DFT results

compound	symmetry	system	measured	theory	remark	EA [eV]
LiAgCl2	P4/mmm	(110) surface, 10.7 Å film	-	DFT-PBEsol	-	3.8
KMgBi	-	(100)-oriented film, roughly 7 angstroms thick, using the ordered phase's crystallographic axes, outermost potassium atoms replaced by thallium	-	DFT-HSE06	-	4.0
Al2SeS	-	sheet	-	DFT-PBE	doubtful	4.2
MoSSe	#6	freestanding sheet, 1-layer slab	-	DFT (LDA)	doubtful	4.5
cubic germanium monotelluride(100)	-	18.0 Å thick	GeTe (R3m): electron affinity = 4.2 eV (2e+20 carriers per cm³, from Al-Al2O3-GeTe junction, tunnelling)	rVV10	doubtful: the cells may differ in a second way, such as a distortion that only some of them made, so their differences needn't come from the stated change	3.9
ordered Ga0.5Al0.5Sb(11-20)	#160	6.6 Å thick	-	HSE06@PBE	-	4.5
InGaSe2	-	sheet	-	DFT-PBE	doubtful	4.6
W2Mo3S3Se7	Cm	sheet, 2 layers	-	optB88-vdW	doubtful	4.3